## Au4Ti10N7 [P-3m1], no spin
DFT-r2SCAN results
formation energy per atom: -1.45 eV atom⁻¹

## Ba$_{2}$LaYSnOS$_{2}$ [P4/nmm]
r2SCAN+rVV10 results
formation energy per atom: -2.30 eV atom⁻¹